diamond cubic Si [Fd-3m], N on Si's site next to Zn on Si's site, charge 0, spin 1/2, about Cs symmetry, nucleus: Si with 3 Si at 2.32 to 2.36 Å and 1 Zn at 2.48 Å, with the most spin, mean of 2 alike | PBEsol on HSE06 geometries (remark: the isotropic part lacks core polarization) | A_iso(²⁹Si) -49.6 MHz | anisotropic HF interaction constant b for ²⁹Si (defined by A∥ = a + 2b) -14.1 MHz